Formula; Space group; Theory; Remark; Result
Ni2Cu6Au; R-3m, No. 166; r²SCAN; -; "C_abs/V of a small sphere in water (400–700 nm) 18 μm²/μm³; C_abs/V of a small sphere in water (700–1350 nm) 4.4 μm²/μm³"
Ta3O7F; Cmmm, No. 65; r²SCAN; -; "n-type DOS effective mass 1.2 m₀; electron effective density of states (Nc) at 300 K 3.4e+19 cm^-3; energy distance from the lowest conduction band to the next 0.21 eV; mh 2.3 m₀; DOS effective mass m*_DOS (holes) 4.0 m₀; VB effective density of states at 300 K 2e+20 cm^-3"
Ca2TmBiO6; R3, No. 146; r2SCAN shifted to the HSE06 gap; 4f levels left out; "direct absorption onset at α = 1 μm⁻¹ 3.91 eV; computed absorption edge offset above Eg 0.18 eV; direct absorption onset at α = 10 μm⁻¹ 4.14 eV; direct contribution to the absorption coefficient at 589 nm 0.00 per μm; ideal PCE at 0.5 μm absorber thickness (direct transitions only) 0.1 %"
Y2Rh12Si7; P-3; r²SCAN; -; "Y 4d orbital occupancy per atom 2.0; occupied Y 4d band center relative to the Fermi level -2.87 eV; Rh 4d orbital occupancy per atom 8.4; occupied Rh 4d band center relative to the Fermi level -2.94 eV; Si 3p orbital occupancy per atom 2.7; occupied Si 3p band center relative to the Fermi level -4.16 eV"
Y2Co3NiP4; P-4m2, No. 115; r²SCAN; -; net magnetization 0.00 Bohr magnetons per atom
V4Cr3Fe; P4/mmm, No. 123; r²SCAN; -; "ρλ product along the least favorable axis 10.4 ×10⁻¹⁶ Ω m²; transport spin polarization -42 %"
NdTmH2Br4; P-6m2, No. 187; r2SCAN+rVV10; -; formation energy -1.74 eV atom⁻¹
Sc2AgSn3; C2/c, No. 15; r²SCAN; -; Fermi-level DOS including spin-orbit effects 0.53 per eV per atom